Simulation summary

## In-Ga-Zn oxide (amorphous, 4:1:1 metal atomic ratio), O atom (bonded to 3 In and 1 Ga; 3.10 Å from the defect) at an O vacancy holding two H (charge +2; as one H on metal and a hydroxyl; the missing O was bonded to 3 In and 1 Zn; nearest metals In at 2.1 Å, In at 2.3 Å, Zn at 2.3 Å, In at 2.6 Å and Ga at 3.3 Å)
LAK on r2SCAN geometries results
remark: such values missed their lab check; a learned potential made the glass
¹⁷O C_Q: 2.72 MHz

## step Ru(CO)5* + O* → Ru(CO)4* + CO2* on Ru(0001) with a preadsorbed O coverage of 5.0 nm⁻², 1.59 nm² cell
harmonic transition-state theory on r2SCAN+rVV10//rev-vdW-DF2 results
remark: the same calculation in rev-vdW-DF2 missed its lab check on clean surfaces' barriers; a ligand is bound by another atom than usual; an adsorbed state may be short-lived; the barrier may be far too high, as the path may not begin at the reactant's lowest pose; may be too fast, as any rise to the separated fragments isn't counted
log10 of the forward rate coefficient in s⁻¹ per surface site at 200 °C, for unit coverages of the reactants: -15.0
log10 of the forward rate coefficient in s⁻¹ per surface site at 300 °C, for unit coverages of the reactants: -10.0
log10 of the forward rate coefficient in s⁻¹ per surface site at 400 °C, for unit coverages of the reactants: -6.4

## In-Ga-Zn oxide (amorphous, 1:3:2 metal atomic ratio), Zn atom (bonded to 5 O; 3.99 Å from the defect) at an O vacancy (charge 0; the missing O was bonded to 2 Ga and 1 Zn; nearest metals Ga at 1.5 Å, Ga at 1.5 Å, Zn at 2.0 Å, Ga at 2.9 Å and Zn at 3.5 Å)
r2SCAN meta-GGA results
remark: such values missed their lab check; a learned potential made the glass
zinc-67 quadrupolar coupling C_Q: 20.5 MHz
η (EFG): 0.57

## ferroelectric Pca2_1 Hf0.5Zr0.5O2(111) film sandwiched between Ru(0001) electrodes under short-circuit conditions, 6 cation planes thick, ordered alloy, hcp Ru strained to fit the film, abrupt single-domain model, polarization counted from cubic fluorite, with Hf in place of all the outermost cations at its top interface, polarized toward the top interface
TASK on r2SCAN+rVV10 geometries results
remark: the same calculation in HSE06 missed its lab check
n-type Schottky barrier with polarisation pointing away from the interface: 2.18 eV
n-type Schottky barrier with polarisation pointing towards the interface: 2.30 eV
φBp at the interface where P points from the electrode into the film: 3.13 eV
depth of the valence-band maximum below the electrode Fermi level (P toward the interface): 3.01 eV

## bare AlN(10-10), surface Al atom (bonded to 3 N, and to N of the adsorbate; level with the adsorbate-free surface's top heavy atom) beside reacted SiMe3(NHSiMe3) (split into C5H16NSi2 (on Al and N) and CH3 (on Al)), coverage 0.59 per nm²
PBEsol ΔSCF on r2SCAN+rVV10 geometries results
remark: its lab check passed, but had no case like this; other products may be lower
ΔBE(Al 2p3/2) vs. the substrate peak: 0.28 eV

## pristine (0001) facet of β-phase Si3N4, Si atom (bonded to 4 O, and to N of the surface) of intact adsorbed Si(OEt)4, coverage 0.67 per nm²
PBEsol ΔSCF on r2SCAN+rVV10 geometries results
remark: its lab check passed, but had no case like this; the surface is metastable, as it has a lower form; partly dissociated, with a bond stretched by over 18%
EB(Si 2p3/2) (adsorbate-free surface E_vac = 0, calibrated to one experimental line): 108.41 eV
ΔBE(Si 2p3/2) vs. the substrate peak: 1.68 eV

## aminated monoclinic HfO2(001) with 3.8 bridging NH2 and 3.8 bridging OH per nm², recoil ejection of H from the surface, kick along the outward normal to the H atom, which has 1 H-O bond to the surface and lies 1.39 Å below the highest atom, 1.06 nm² cell at 0 K, one trajectory after a recoil of 6.002 eV
r2SCAN molecular dynamics results
restoring force on H at 1.63 fs: 3.94 eV/Å
restoring force on H at 3.59 fs: 4.61 eV/Å
restoring force on H at 6.4 fs: 2.47 eV/Å
restoring force on H at 13.51 fs: -0.06 eV/Å
restoring force on H at 23.12 fs: -0.05 eV/Å
restoring force on H at 32.08 fs: -0.04 eV/Å

## CuAl2 [I4/mcm], randomly placed interstitial B atoms, 2.9 per 100 lattice sites
LDA on PBEsol geometries results
remark: the interstitials may not be on their most stable site
electronic density of states at the Fermi energy, N(EF): 0.30 states/(eV atom)

## rutile TiO2 [P42/mnm, tetragonal], F_O-F_O associate, charge +1, spin 1/2, about C1 symmetry, nucleus: Ti with 6 O at 2.01 to 2.04 Å, with the most spin
PBEsol on HSE06 geometries results
remark: hardly checked against measurements for such a metal; this charge is never the stable one; the orbital term is left out, and may be large
dipolar hyperfine constant T for ⁴⁷Ti (A∥ = a_iso + 2T): 6.28 MHz

## one zirconium atom incorporated on the iridium sublattice of IrSi at 3.5 Å below the silicon-terminated (011) face, axes b < a < c
r2SCAN+rVV10 on rescaled rev-vdW-DF2 geometries results
remark: the same calculation in rev-vdW-DF2 missed its lab check on pure metals; a whole plane shifted sideways, so it may depend on the slab's size
Zr_Ir defect formation energy with chemical potentials from solid Zr and solid Ir: 0.17 eV

## amorphous In-Zn oxide (In:Zn = 2:1), O atom (of a hydroxyl; neighbours Zn at 2.03 Å (which has 4 O), In at 2.17 Å (6 O), In at 2.40 Å (6 O); H at 1.000 Å; 1.0 Å from the defect) at two interstitial H from a split H2 (charge 0; as one H on metal and a hydroxyl; the metals nearest to either H are Zn at 1.6 Å, Zn at 2.4 Å, In at 2.5 Å, Zn at 2.6 Å and In at 2.7 Å)
HSE06 on r2SCAN geometries results
remark: such values missed their lab check; a learned potential made the glass
¹⁷O C_Q: -4.04 MHz
η (EFG): 0.73

## MoSi2 [I4/mmm], Fe migration by the interstitial mechanism
r2SCAN meta-GGA results
remark: not checked against measurements
migration barrier within the (001) plane: 2.70 eV
Em (3D): 2.91 eV

## five-coordinate site of α-AlF3(01-12), ligand transfer F* + TiCl4 → Cl* + TiFCl3, which hands Cl to a top Al atom (originally bonded to 5 F; already with 1 Cl in place of as many F), 1.92 nm² cell
HSE06-D3(BJ)//r2SCAN+rVV10 results
remark: not checked against measurements; other bonds change too; the ligand ends on another atom
net reaction energy including product desorption, relative to the separated reactants: 0.10 eV

## gaseous AlH2(NHtBu), name: (tert-butylamido)dihydridoaluminium
G0W0@ωB97X-D3(BJ)//ωB97X-D3(BJ) results
remark: not checked against measurements
IE of occupied level 14, numbered from the top with degenerate levels merged: 22.4 eV
IE of occupied level 15, numbered from the top with degenerate levels merged: 24.1 eV
IE of occupied level 16, numbered from the top with degenerate levels merged: 27.3 eV

## Al2O3/4H-SiC(0001), O atom (bonded to 3 Al at 1.78 to 1.85 Å; 3.2 Å from the defect's centre; 2.7 Å into the amorphous Al2O3 from the interface at the Si face (0001) of 4H-SiC) at an O vacancy (charge +2; 2.9 Å into the amorphous Al2O3 from the interface at the Si face (0001) of 4H-SiC) in a stack
PBEsol ΔSCF on HSE06 geometries results
remark: atoms' shifts narrowly missed their lab check; one small model of the interface; includes a wider rearrangement of the stack; atoms move off their sites
O 1s core-level shift (CLS) referenced to the same atom in the defect-free cell: 0.79 eV
O 1s core-level shift in the initial-state approximation, with respect to the same atom in the absence of the defect: 0.72 eV
final-state term of ΔEB(O 1s) relative to the same atom in the defect-free model: 0.07 eV

## indium phosphide (InP), P_In-Sn_In associate, charge +1, Cs symmetry, local vibrational mode: the 4th highest of 11, mostly of atoms other than the defect's P, in a phonon gap
r2SCAN meta-GGA results
weight in the mode's kinetic energy distribution (KED) of a single P at 2.26 Å from the defect P, highest of 3 such atoms: 0.37
2nd largest fractional contribution to the kinetic energy of the mode among the 3 phosphorus atoms 2.26 Å from the defect's phosphorus atom: 0.10
weight in the mode's kinetic energy distribution (KED) of a single P at 2.26 Å from the defect P, 3rd highest of 3 such atoms: 0.08
fraction of the mode's kinetic energy on a nearby P atom: 0.06

## zinc-blende GaAs [F-43m], Ti on Ga's site, charge 0, spin 1/2, about D2d symmetry, nucleus: Ga with 4 As at 2.45 to 2.46 Å, 4.01 Å from the atom with the most spin, mean of 4 alike
HSE06 hybrid DFT results
Voronoi atomic spin population ρ: -0.002 electrons
p-projected spin magnetization within the atom's PAW sphere: -0.001 electrons
d-orbital spin population in the atom's PAW sphere: -0.001 electrons

## magnesium oxide (MgO), Na_i, charge +1, no free-carrier scattering, 1e20 defects/cm³
PBEsol (partly with r2SCAN force constants) + T-matrix and Boltzmann transport results
remark: the same calculation in r2SCAN missed its lab check on dopants that give free carriers; the defect's scattering is probably a little low; may not be converged in the phonon mesh
κ_lat at 300 K with defect-induced IFC changes alone (defect mass set to zero): 33.7 W/m-K

## Pb-doped GaAs (F-43m, 6.25% of Ga sites substituted, 1.4×10²¹ cm⁻³), periodic array of neutral dopants, at the undoped r2SCAN lattice
r2SCAN meta-GGA results
remark: not checked against measurements
theoretical strain-induced band-gap shift (dopant lattice strain only): -0.235 eV

## elementary step AlH(CH3)2(ads) + CuI(ads) → AlH(CH3)2I(ads) + Cu(ads) on η2-CuAl(001) (Al/Cu termination, axes b < c < a)
harmonic transition-state theory on rev-vdW-DF2 results
remark: this method missed its lab check on barriers
log10 of the forward rate coefficient in s⁻¹ per surface site at 200 °C, for unit coverages of the reactants: 2.0
log10 of the forward rate coefficient in s⁻¹ per surface site at 300 °C, for unit coverages of the reactants: 4.0
log10 of the forward rate coefficient in s⁻¹ per surface site at 400 °C, for unit coverages of the reactants: 5.4
log10 of the backward rate constant in site⁻¹ s⁻¹ at 300 °C and unit coverages: 7.8

## cubic Y2O3 [Ia-3], F on O's site next to N on O's site, charge -1, spin 1/2, about C1 symmetry, nucleus: Y with 5 O at 2.22 to 2.35 Å and 1 F at 2.43 Å, 4.02 Å from the atom with the most spin
DD-PBE0 on HSE06 geometries results
remark: hardly checked against measurements for such a metal; this charge is never the stable one; the orbital term is left out, and may be large; the isotropic part lacks core polarization
⁸⁹Y isotropic hyperfine coupling constant: -32.7 MHz
axial component b of the ⁸⁹Y hyperfine tensor (where A∥ = a + 2b): -3.50 MHz

## single Ag adatom at a square-microfacet (A-type) step on the Au(111) surface
RPBE results
step attachment energy at the ascending step edge, relative to the terrace (negative if bound to the step): -0.425 eV

## Si, Ga_Si-S_Si associate, charge 0, spin 1/2, about C3v symmetry, nucleus: Si with 4 Si at 2.36 Å, 5.88 Å from the atom with the most spin, mean of 3 alike
PBEsol on HSE06 geometries results
remark: probably depends on the cell's size; the isotropic part lacks core polarization
²⁹Si isotropic hf coupling (Axx + Ayy + Azz)/3: -18.2 MHz
A_dip(²⁹Si) (A∥ = A_iso + 2A_dip): -0.26 MHz

## Cl2 adsorbate on a bare hexagonal La2O3(0001) slab, coverage 0.83 per nm², intact
r2SCAN+rVV10 results
remark: partly dissociated, with a bond stretched by over 18%
deformation energy of the substrate: 1.22 eV
adsorbate deformation energy: 1.30 eV
adsorbate-surface interaction energy E_int at the adsorbed geometry: -3.75 eV
dispersion component of the adsorption energy from the nonlocal correlation functional: -0.24 eV
ΔZPE_ads: 0.03 eV
largest harmonic wavenumber of the adsorbed species: 502 1/cm